Relaxed structures from a DFT study of Mn on Ti's site at the coherent twin boundary through the cations on (111) in TiN (Fm-3m)

They can include metastable forms and reference structures, such as a clean host or a free molecule. Learned potentials proposed many of the starting structures, and made any amorphous part.

A guest at one site (MnN126Ti125, net moment 4.5 μB), relaxed in r2SCAN:
252
Lattice="8.9782 0 0 -4.4891 7.7754 0 0 0 34.3876" pbc="T T T"
Ti 1.498 0.868 1.154
Ti 4.485 0.868 1.154
Ti 7.481 0.864 1.156
Ti -0.002 3.459 1.154
Ti 2.992 3.455 1.154
Ti 5.985 3.459 1.154
Ti -1.498 6.05 1.154
Ti 1.498 6.052 1.156
Ti 4.486 6.052 1.156
N -0.001 1.732 2.372
N 2.991 1.731 2.373
N 5.984 1.732 2.371
N -1.498 4.322 2.373
N 1.494 4.321 2.372
N 4.489 4.321 2.372
N -2.993 6.914 2.372
N -0.003 6.914 2.372
N 2.992 6.914 2.35
Ti 2.991 0.007 3.592
Ti -1.498 2.595 3.589
Ti 1.499 2.592 3.592
Ti 4.484 2.592 3.592
Ti -2.994 5.186 3.589
Ti -0.001 5.186 3.589
Ti 2.991 5.209 3.563
Ti 1.514 7.767 3.563
Ti 4.469 7.767 3.563
N 1.461 0.847 4.793
N 4.522 0.847 4.793
N 7.48 0.865 4.822
N -0.001 3.458 4.826
N 2.991 3.498 4.793
N 5.983 3.458 4.826
N -1.498 6.051 4.826
N 1.497 6.051 4.822
N 4.486 6.051 4.822
Ti 2.991 6.914 6.036
Ti 0.013 1.736 6.053
Mn 2.991 1.731 6.055
Ti 5.969 1.736 6.053
Ti -1.498 4.323 6.053
Ti 1.498 4.307 6.053
Ti 4.485 4.308 6.053
Ti -2.983 6.925 6.053
Ti -0.013 6.924 6.053
N 0 0.004 7.235
N 5.983 0.004 7.235
N 7.48 2.591 7.235
N 0.002 5.188 7.235
N 2.991 5.185 7.235
N 5.981 5.188 7.235
N 1.465 2.612 7.251
N 4.517 2.612 7.251
N -1.498 7.744 7.251
Ti 1.5 0.87 8.525
Ti 4.482 0.87 8.525
Ti 7.48 0.86 8.527
Ti -0.016 3.467 8.542
Ti 2.991 3.452 8.525
Ti 5.998 3.467 8.543
Ti -1.498 6.034 8.543
Ti 1.5 6.054 8.527
Ti 4.482 6.054 8.527
N 0 0.004 9.825
N 2.991 0 9.825
N 5.982 0.004 9.825
N 1.492 2.597 9.825
N 4.49 2.597 9.825
N 7.48 2.593 9.828
N 0 5.188 9.828
N 2.991 5.185 9.825
N 5.982 5.188 9.828
Ti -0.002 1.731 11.004
Ti 2.991 1.731 11.013
Ti 5.984 1.731 11.004
Ti -1.498 4.323 11.028
Ti 1.494 4.323 11.004
Ti 4.487 4.323 11.004
Ti -2.995 6.915 11.004
Ti -0.002 6.914 11.004
Ti 2.991 6.915 11.02
N 1.494 0.867 12.232
N 4.488 0.867 12.232
N 7.48 0.868 12.232
N -0.001 3.458 12.233
N 2.991 3.46 12.232
N 5.982 3.458 12.233
N -1.498 6.052 12.233
N 1.494 6.05 12.232
N 4.488 6.05 12.232
Ti 0 0.004 13.472
Ti 2.991 0.001 13.471
Ti 5.982 0.004 13.472
Ti 1.492 2.596 13.471
Ti 4.49 2.596 13.471
Ti 7.48 2.591 13.473
Ti 0.001 5.188 13.473
Ti 2.991 5.185 13.472
Ti 5.981 5.189 13.473
N -0.001 1.731 14.685
N 2.991 1.731 14.682
N 5.983 1.731 14.685
N -1.498 4.323 14.683
N 1.495 4.322 14.685
N 4.487 4.322 14.685
N -2.994 6.915 14.685
N -0.002 6.915 14.685
N 2.991 6.915 14.683
Ti 1.494 0.867 15.899
Ti 4.488 0.867 15.899
Ti 7.48 0.867 15.9
Ti -0.002 3.459 15.901
Ti 2.991 3.459 15.899
Ti 5.984 3.459 15.901
Ti -1.498 6.051 15.901
Ti 1.494 6.05 15.9
Ti 4.487 6.05 15.9
N -0.002 0.003 17.126
N 2.991 0.003 17.125
N 5.984 0.003 17.126
N -1.498 2.595 17.125
N 1.495 2.595 17.125
N 4.487 2.595 17.125
N -2.994 5.186 17.125
N -0.002 5.186 17.125
N 2.991 5.187 17.126
Ti -0.002 1.731 18.351
Ti 2.991 1.731 18.351
Ti 5.984 1.731 18.351
Ti -1.498 4.323 18.351
Ti 1.495 4.323 18.351
Ti 4.487 4.323 18.351
Ti -2.994 6.915 18.351
Ti -0.002 6.915 18.351
Ti 2.991 6.914 18.351
N 1.495 0.867 19.566
N 4.487 0.867 19.566
N 7.48 0.867 19.566
N -0.002 3.459 19.566
N 2.991 3.459 19.566
N 5.984 3.459 19.566
N -1.498 6.05 19.566
N 1.495 6.051 19.566
N 4.487 6.051 19.566
Ti -0.002 0.003 20.78
Ti 2.991 0.003 20.78
Ti 5.984 0.003 20.78
Ti -1.498 2.595 20.78
Ti 1.495 2.594 20.78
Ti 4.487 2.595 20.78
Ti -2.994 5.187 20.78
Ti -0.001 5.187 20.78
Ti 2.991 5.187 20.78
N -0.001 1.731 22.018
N 2.991 1.731 22.019
N 5.984 1.731 22.018
N -1.498 4.323 22.018
N 1.495 4.323 22.018
N 4.488 4.323 22.018
N -2.994 6.914 22.018
N -0.002 6.914 22.018
N 2.991 6.914 22.018
Ti 1.495 0.867 23.238
Ti 4.488 0.867 23.238
Ti 7.48 0.867 23.238
Ti -0.001 3.459 23.238
Ti 2.991 3.458 23.238
Ti 5.984 3.459 23.238
Ti -1.498 6.05 23.238
Ti 1.495 6.051 23.238
Ti 4.488 6.051 23.238
N -0.001 0.003 24.427
N 2.991 0.003 24.427
N 5.984 0.003 24.427
N -1.498 2.595 24.427
N 1.495 2.595 24.427
N 4.488 2.595 24.427
N -2.994 5.186 24.427
N -0.002 5.186 24.427
N 2.991 5.187 24.427
Ti -0.001 1.731 25.721
Ti 2.992 1.731 25.721
Ti 5.984 1.731 25.721
Ti -1.498 4.322 25.721
Ti 1.495 4.322 25.721
Ti 4.488 4.322 25.721
Ti -2.994 6.914 25.721
Ti -0.001 6.914 25.721
Ti 2.992 6.914 25.721
N -0.001 0.003 27.015
N 2.992 0.003 27.015
N 5.984 0.003 27.015
N -1.497 2.594 27.015
N 1.496 2.594 27.015
N 4.488 2.594 27.015
N -2.994 5.186 27.015
N -0.001 5.186 27.015
N 2.992 5.186 27.015
Ti 1.495 0.866 28.203
Ti 4.489 0.866 28.203
Ti 7.481 0.867 28.203
Ti 0 3.458 28.202
Ti 2.992 3.459 28.203
Ti 5.984 3.458 28.202
Ti -1.497 6.051 28.202
Ti 1.495 6.05 28.204
Ti 4.488 6.05 28.204
N -0.001 1.731 29.423
N 2.992 1.731 29.423
N 5.984 1.731 29.423
N -1.497 4.322 29.423
N 1.495 4.322 29.423
N 4.488 4.322 29.423
N -2.993 6.914 29.423
N -0.002 6.914 29.423
N 2.992 6.914 29.424
Ti -0.001 0.003 30.661
Ti 2.992 0.002 30.663
Ti 5.984 0.003 30.661
Ti 1.495 2.595 30.663
Ti 4.489 2.595 30.663
Ti 7.481 2.592 30.664
Ti 0.001 5.188 30.664
Ti 2.992 5.186 30.661
Ti 5.982 5.188 30.664
N 1.495 0.866 31.876
N 4.489 0.866 31.876
N 7.481 0.867 31.876
N -0.001 3.458 31.875
N 2.992 3.459 31.876
N 5.984 3.458 31.875
N 1.495 6.05 31.876
N 4.489 6.05 31.876
N -1.497 6.05 31.875
Ti 0 1.733 33.091
Ti 2.992 1.731 33.095
Ti 5.984 1.733 33.091
Ti -1.497 4.322 33.087
Ti 1.493 4.32 33.091
Ti 4.49 4.32 33.091
Ti -2.991 6.914 33.091
Ti -0.004 6.914 33.091
Ti 2.992 6.914 33.082
N 0 0.003 34.313
N 2.992 0.002 34.317
N 5.983 0.003 34.313
N -1.497 2.595 34.315
N 1.495 2.595 34.317
N 4.489 2.595 34.317
N -2.994 5.186 34.315
N -0.001 5.186 34.315
N 2.992 5.185 34.313

A guest at one site (MnN126Ti125, net moment 4.2 μB), relaxed in r2SCAN:
252
Lattice="8.9782 0 0 -4.4891 7.7754 0 0 0 34.3876" pbc="T T T"
Ti 0.005 3.479 1.135
Ti -1.471 6.035 1.135
Ti 1.481 6.035 1.135
Ti 1.497 0.86 1.16
Ti 4.494 0.868 1.155
Ti 7.491 0.86 1.16
Ti 3.002 3.452 1.155
Ti 5.986 3.452 1.155
Ti 4.494 6.052 1.16
N 0.005 1.755 2.349
N -2.963 6.896 2.349
N 2.973 6.896 2.349
N 2.998 1.727 2.371
N 5.99 1.727 2.371
N -1.491 4.319 2.367
N 1.501 4.319 2.367
N 4.494 4.318 2.371
N 0.005 6.91 2.367
Ti -1.486 2.588 3.579
Ti 1.496 2.588 3.579
Ti 4.494 2.591 3.591
Ti -2.988 5.188 3.579
Ti 0.005 5.183 3.585
Ti 2.998 5.188 3.579
Mn -4.484 7.774 3.605
Ti -1.496 7.772 3.579
Ti 1.506 7.772 3.579
N 1.534 0.882 4.846
N 4.494 0.866 4.827
N 7.454 0.882 4.846
N 0.005 3.454 4.821
N 3 3.453 4.827
N 5.988 3.453 4.827
N -1.492 6.047 4.821
N 1.502 6.047 4.821
N 4.494 6.009 4.846
Ti 0.005 1.726 6.04
Ti -1.491 4.319 6.038
Ti 1.501 4.319 6.038
Ti -2.989 6.911 6.04
Ti 0.005 6.91 6.038
Ti 2.999 6.911 6.04
Ti 3.009 1.733 6.071
Ti 5.979 1.734 6.071
Ti 4.494 4.305 6.071
N -1.491 2.591 7.232
N 1.5 2.591 7.232
N -2.987 5.183 7.232
N 0.005 5.182 7.23
N 2.997 5.183 7.232
N -4.484 7.774 7.231
N -1.491 7.773 7.232
N 1.501 7.773 7.232
N 4.494 2.591 7.255
Ti 1.5 0.862 8.527
Ti 4.494 0.86 8.528
Ti 7.489 0.862 8.527
Ti 0.005 3.455 8.525
Ti 2.995 3.456 8.528
Ti 5.993 3.456 8.528
Ti -1.491 6.046 8.525
Ti 1.501 6.046 8.525
Ti 4.494 6.048 8.527
N 2.996 -0.001 9.821
N 5.992 -0.001 9.821
N -1.491 2.589 9.821
N 1.501 2.589 9.821
N 4.494 2.591 9.829
N -2.989 5.184 9.821
N 0.005 5.182 9.82
N 2.999 5.184 9.821
N -4.484 7.774 9.82
Ti 0.005 1.727 11.012
Ti 2.998 1.727 11.014
Ti 5.991 1.727 11.014
Ti -1.491 4.319 11.012
Ti 1.501 4.319 11.012
Ti 4.494 4.319 11.014
Ti -2.987 6.91 11.012
Ti 0.005 6.91 11.012
Ti 2.997 6.91 11.012
N 1.501 0.863 12.231
N 4.494 0.862 12.231
N 7.487 0.863 12.231
N 0.005 3.454 12.23
N 2.998 3.455 12.231
N 5.991 3.455 12.231
N -1.491 6.046 12.23
N 1.502 6.046 12.23
N 4.494 6.046 12.231
Ti -1.491 2.591 13.468
Ti 1.501 2.591 13.468
Ti 4.494 2.591 13.469
Ti -2.987 5.182 13.468
Ti 0.005 5.182 13.468
Ti 2.998 5.182 13.468
Ti -4.484 7.774 13.468
Ti -1.491 7.774 13.468
Ti 1.501 7.774 13.468
N 0.005 1.727 14.683
N 2.998 1.727 14.683
N 5.991 1.727 14.683
N -1.491 4.319 14.683
N 1.501 4.319 14.683
N 4.494 4.319 14.683
N -2.987 6.91 14.683
N 0.005 6.91 14.683
N 2.998 6.91 14.683
Ti 1.502 0.863 15.899
Ti 4.494 0.863 15.899
Ti 7.487 0.863 15.899
Ti 0.005 3.455 15.899
Ti 2.998 3.454 15.899
Ti 5.991 3.454 15.899
Ti -1.491 6.046 15.899
Ti 1.501 6.046 15.899
Ti 4.494 6.046 15.899
N -1.491 2.591 17.124
N 1.502 2.591 17.124
N 4.494 2.591 17.124
N -2.988 5.182 17.124
N 0.005 5.182 17.124
N 2.998 5.182 17.124
N -4.484 7.774 17.124
N -1.491 7.774 17.124
N 1.501 7.774 17.124
Ti 0.005 1.727 18.348
Ti 2.998 1.727 18.348
Ti 5.991 1.727 18.348
Ti -1.491 4.319 18.348
Ti 1.501 4.319 18.348
Ti 4.494 4.318 18.348
Ti -2.988 6.91 18.348
Ti 0.005 6.91 18.348
Ti 2.998 6.91 18.348
N 1.501 0.863 19.564
N 4.494 0.863 19.564
N 7.487 0.863 19.564
N 0.005 3.454 19.564
N 2.998 3.454 19.564
N 5.991 3.454 19.564
N -1.491 6.046 19.564
N 1.502 6.046 19.564
N 4.494 6.046 19.564
Ti -1.491 2.591 20.778
Ti 1.502 2.591 20.778
Ti 4.494 2.591 20.779
Ti -2.988 5.182 20.778
Ti 0.005 5.182 20.779
Ti 2.998 5.182 20.778
Ti -4.484 7.774 20.778
Ti -1.491 7.774 20.778
Ti 1.501 7.774 20.778
N 0.005 1.727 22.016
N 2.998 1.727 22.016
N 5.991 1.727 22.016
N -1.491 4.318 22.016
N 1.502 4.318 22.016
N 4.494 4.318 22.016
N -2.988 6.91 22.016
N 0.005 6.91 22.016
N 2.998 6.91 22.016
Ti 1.501 0.863 23.236
Ti 4.494 0.863 23.236
Ti 7.487 0.863 23.237
Ti 0.005 3.455 23.236
Ti 2.998 3.455 23.236
Ti 5.991 3.455 23.236
Ti -1.491 6.046 23.236
Ti 1.501 6.046 23.236
Ti 4.494 6.046 23.237
N -1.491 2.591 24.425
N 1.501 2.591 24.425
N 4.494 2.591 24.425
N -2.988 5.182 24.425
N 0.005 5.182 24.425
N 2.998 5.182 24.425
N -4.484 7.774 24.424
N -1.491 7.774 24.425
N 1.502 7.774 24.425
Ti 0.005 1.727 25.718
Ti 2.998 1.727 25.718
Ti 5.991 1.727 25.718
Ti -1.491 4.319 25.719
Ti 1.502 4.319 25.719
Ti 4.494 4.319 25.718
Ti -2.988 6.911 25.718
Ti 0.005 6.911 25.719
Ti 2.998 6.911 25.718
N -1.491 2.59 27.012
N 1.501 2.59 27.012
N 4.494 2.591 27.014
N -2.988 5.183 27.012
N 0.005 5.183 27.014
N 2.998 5.183 27.012
N -4.484 7.774 27.012
N -1.492 7.775 27.012
N 1.502 7.775 27.012
Ti 1.502 0.863 28.202
Ti 4.494 0.862 28.203
Ti 7.486 0.863 28.202
Ti 0.005 3.455 28.2
Ti 2.997 3.455 28.203
Ti 5.991 3.455 28.203
Ti -1.491 6.046 28.2
Ti 1.501 6.046 28.2
Ti 4.494 6.046 28.202
N 0.005 1.727 29.421
N 2.998 1.727 29.42
N 5.99 1.727 29.42
N -1.492 4.318 29.421
N 1.503 4.318 29.421
N 4.494 4.318 29.42
N -2.988 6.91 29.421
N 0.005 6.912 29.421
N 2.998 6.91 29.421
Ti 2.997 0 30.659
Ti 5.992 0 30.659
Ti -1.492 2.589 30.659
Ti 1.502 2.589 30.659
Ti 4.494 2.591 30.658
Ti -2.989 5.183 30.659
Ti 0.005 5.183 30.653
Ti 2.999 5.183 30.659
Ti -4.484 7.774 30.664
N 1.502 0.863 31.874
N 4.494 0.863 31.872
N 7.486 0.863 31.874
N 0.005 3.453 31.872
N 2.998 3.455 31.872
N 5.991 3.455 31.872
N -1.493 6.047 31.872
N 1.503 6.047 31.872
N 4.494 6.046 31.874
Ti 0.005 1.724 33.088
Ti 2.997 1.727 33.091
Ti 5.991 1.727 33.091
Ti -1.491 4.319 33.089
Ti 1.501 4.319 33.089
Ti 4.494 4.319 33.091
Ti -2.99 6.912 33.088
Ti 0.005 6.91 33.089
Ti 3 6.912 33.088
N -1.491 2.591 34.316
N 1.501 2.591 34.316
N 4.494 2.591 34.314
N -2.988 5.183 34.316
N 0.005 5.183 34.289
N 2.998 5.183 34.316
N -4.484 7.774 34.315
N -1.492 7.774 34.316
N 1.502 7.774 34.316

A guest at one site (MnN126Ti125, net moment 3.7 μB), relaxed in r2SCAN:
252
Lattice="8.9782 0 0 -4.4891 7.7754 0 0 0 34.3876" pbc="T T T"
Ti 1.496 0.864 1.15
Ti 5.985 3.456 1.148
Ti 1.496 6.048 1.141
Ti 4.489 0.865 1.152
Ti 7.482 0.865 1.152
Ti -0.001 3.455 1.152
Ti 2.994 3.455 1.152
Ti -1.497 6.047 1.152
Ti 4.49 6.047 1.152
N 0 1.728 2.369
N 2.993 1.728 2.369
N 5.985 1.729 2.366
N -1.497 4.319 2.366
N 1.496 4.317 2.366
N 4.49 4.319 2.366
N -2.993 6.912 2.369
N -0.002 6.913 2.366
N 2.995 6.913 2.366
Ti 0.005 0.003 3.587
Ti 2.988 0.003 3.587
Ti 1.496 2.587 3.587
Ti 4.492 2.593 3.583
Ti 7.479 2.593 3.583
Ti 0.003 5.185 3.579
Ti 2.99 5.185 3.579
Ti 5.985 5.181 3.583
Ti 1.496 7.772 3.579
N 1.496 0.864 4.823
N 4.489 0.866 4.819
N 7.482 0.866 4.819
N -0.001 3.454 4.819
N 2.994 3.454 4.819
N 5.985 3.456 4.822
N -1.498 6.047 4.819
N 1.496 6.048 4.796
N 4.491 6.047 4.819
Ti 5.985 1.731 6.039
Ti -1.499 4.318 6.039
Ti 1.496 4.337 6.025
Ti 4.492 4.318 6.039
Ti 0.015 6.903 6.025
Ti 2.978 6.903 6.025
Ti 0.009 1.722 6.055
Ti 2.983 1.722 6.055
Ti -2.993 6.922 6.055
N -1.492 2.589 7.234
N 1.496 2.64 7.206
N 4.485 2.589 7.234
N -2.993 5.189 7.234
N 0.001 5.184 7.228
N 2.992 5.184 7.228
N -1.454 7.751 7.206
N 1.496 7.774 7.228
N 4.447 7.751 7.206
Ti 4.494 0.849 8.525
Ti 7.477 0.849 8.525
Mn 1.496 0.864 8.525
Ti 0.011 3.467 8.525
Ti 2.982 3.467 8.525
Ti 5.985 3.456 8.525
Ti 1.496 6.048 8.525
Ti -1.481 6.051 8.525
Ti 4.474 6.051 8.525
N -1.492 2.589 9.817
N 1.496 2.64 9.845
N 4.485 2.589 9.817
N -2.993 5.189 9.817
N 0.001 5.184 9.823
N 2.992 5.184 9.823
N -1.455 7.751 9.845
N 1.496 7.774 9.823
N 4.447 7.751 9.845
Ti 0.009 1.723 10.996
Ti 2.983 1.723 10.996
Ti 5.985 1.731 11.012
Ti -1.499 4.318 11.012
Ti 1.496 4.337 11.026
Ti 4.491 4.318 11.012
Ti -2.993 6.922 10.996
Ti 0.015 6.903 11.026
Ti 2.978 6.903 11.026
N 1.496 0.864 12.228
N 4.489 0.866 12.232
N 7.482 0.866 12.232
N -0.001 3.454 12.232
N 2.994 3.454 12.232
N 5.985 3.456 12.229
N -1.498 6.047 12.232
N 4.491 6.047 12.232
N 1.496 6.048 12.255
Ti 0.004 0.002 13.464
Ti 2.988 0.002 13.464
Ti 1.496 2.587 13.464
Ti 4.492 2.593 13.467
Ti 7.479 2.593 13.467
Ti 0.003 5.185 13.472
Ti 2.99 5.185 13.472
Ti 5.985 5.181 13.467
Ti 1.496 7.772 13.472
N 0 1.728 14.682
N 2.993 1.728 14.682
N 5.985 1.729 14.685
N -1.497 4.319 14.685
N 1.496 4.317 14.685
N 4.49 4.319 14.685
N -2.993 6.912 14.682
N -0.002 6.913 14.685
N 2.995 6.913 14.685
Ti 1.496 0.864 15.901
Ti 4.489 0.865 15.899
Ti 7.482 0.865 15.899
Ti -0.001 3.455 15.899
Ti 2.993 3.455 15.899
Ti 5.985 3.456 15.902
Ti -1.497 6.047 15.899
Ti 1.496 6.048 15.909
Ti 4.49 6.047 15.899
N 0 0 17.124
N 2.993 0 17.124
N 5.985 0.001 17.125
N -1.496 2.592 17.125
N 1.496 2.592 17.124
N 4.489 2.592 17.125
N -2.993 5.184 17.125
N -0.001 5.183 17.125
N 2.994 5.183 17.125
Ti 0 1.728 18.349
Ti 2.993 1.728 18.349
Ti 5.985 1.727 18.348
Ti -1.495 4.32 18.348
Ti 1.496 4.319 18.349
Ti 4.488 4.32 18.348
Ti -2.993 6.911 18.349
Ti 0 6.912 18.349
Ti 2.993 6.912 18.349
N 1.496 0.864 19.564
N 4.489 0.864 19.565
N 7.482 0.864 19.565
N 0 3.456 19.565
N 2.993 3.456 19.565
N 5.985 3.456 19.564
N -1.497 6.048 19.565
N 1.496 6.048 19.564
N 4.489 6.048 19.565
Ti 0 0 20.779
Ti 2.992 0 20.779
Ti 5.985 0 20.779
Ti -1.497 2.592 20.779
Ti 1.496 2.591 20.779
Ti 4.489 2.592 20.779
Ti -2.993 5.183 20.779
Ti 0 5.184 20.779
Ti 2.993 5.184 20.779
N 0 1.728 22.017
N 2.993 1.728 22.017
N 5.985 1.728 22.017
N -1.496 4.32 22.017
N 1.496 4.32 22.017
N 4.489 4.32 22.017
N -2.993 6.912 22.017
N 0 6.911 22.017
N 2.993 6.911 22.017
Ti 1.496 0.864 23.237
Ti 4.489 0.864 23.236
Ti 7.482 0.864 23.236
Ti 0 3.456 23.236
Ti 2.993 3.456 23.236
Ti 5.985 3.456 23.236
Ti -1.496 6.048 23.236
Ti 1.496 6.048 23.237
Ti 4.489 6.048 23.236
N 0 0 24.425
N 2.993 0 24.425
N 5.985 0 24.425
N -1.497 2.592 24.425
N 1.496 2.592 24.425
N 4.489 2.592 24.425
N -2.993 5.183 24.425
N 0 5.184 24.425
N 2.993 5.184 24.425
Ti 0 1.728 25.719
Ti 2.993 1.728 25.719
Ti 5.985 1.728 25.719
Ti -1.496 4.32 25.719
Ti 1.496 4.319 25.719
Ti 4.489 4.32 25.719
Ti -2.993 6.911 25.719
Ti 0 6.912 25.719
Ti 2.993 6.912 25.719
N 0 0 27.013
N 2.993 0 27.013
N 5.985 0 27.013
N -1.497 2.592 27.013
N 1.496 2.592 27.013
N 4.489 2.592 27.013
N -2.993 5.183 27.013
N 0 5.184 27.013
N 2.993 5.184 27.013
Ti 1.496 0.864 28.202
Ti 4.489 0.864 28.202
Ti 7.482 0.864 28.202
Ti 0 3.456 28.202
Ti 2.993 3.456 28.202
Ti 5.985 3.456 28.202
Ti -1.496 6.047 28.202
Ti 1.496 6.048 28.201
Ti 4.489 6.047 28.202
N 0 1.728 29.422
N 2.993 1.728 29.422
N 5.985 1.728 29.421
N -1.496 4.32 29.421
N 1.496 4.32 29.421
N 4.489 4.32 29.421
N -2.993 6.912 29.422
N 0 6.911 29.421
N 2.993 6.911 29.421
Ti 0 0 30.659
Ti 2.992 0 30.659
Ti 5.985 0 30.659
Ti -1.497 2.592 30.659
Ti 1.496 2.591 30.659
Ti 4.489 2.592 30.659
Ti -2.993 5.183 30.659
Ti 0 5.184 30.659
Ti 2.993 5.184 30.659
N 1.496 0.864 31.874
N 4.489 0.864 31.873
N 7.482 0.864 31.873
N 0 3.456 31.873
N 2.993 3.456 31.873
N 5.985 3.456 31.875
N -1.496 6.048 31.873
N 1.496 6.048 31.874
N 4.489 6.048 31.873
Ti 0 1.728 33.09
Ti 2.993 1.728 33.09
Ti 5.985 1.727 33.091
Ti -1.495 4.32 33.091
Ti 1.496 4.319 33.089
Ti 4.488 4.32 33.091
Ti -2.993 6.911 33.09
Ti 0 6.912 33.089
Ti 2.993 6.912 33.089
N 0 0 34.314
N 2.993 0 34.314
N 5.985 0.001 34.313
N -1.496 2.592 34.314
N 1.496 2.592 34.314
N 4.489 2.592 34.314
N -2.993 5.184 34.314
N -0.001 5.183 34.313
N 2.994 5.183 34.313
